[r2SCAN meta-GGA] ScIrPtZn [Pmmm]: L* value = 80, a* (CIELAB colour) = 3, b* = 0.00, CIELAB chroma = 3
[r2SCAN meta-GGA] Hf3GaC [Cmcm]: shear modulus μ = 111 GPa, E = 269 GPa, Poisson's ratio σ = 0.21, D_calc = 12.1 g/cm^3, bulk modulus of elasticity = 156 GPa, universal elastic anisotropy (AU) = 0.20
[r2SCAN meta-GGA] La6AuIn3 [Pnnm]: ωp = 1.44 eV, √⟨v_F²⟩ = 2.02 ×10⁵ m/s, resistivity–mean free path product (ρλ) = 52.9 ×10⁻¹⁶ Ω m², lowest Drude plasma frequency = 1.38 eV, largest principal plasma frequency = 1.49 eV, figure of merit ρλ along the optimal transport axis = 49.0 ×10⁻¹⁶ Ω m²
[r2SCAN meta-GGA] La4ScMg5 [P4/mmm]: B0 = 36 GPa